{"formula": "Cu₂GeTe₃", "sg": "Imm2, No. 44", "xc": "HSE06", "atomic volume [Å³/atom]": 27.1}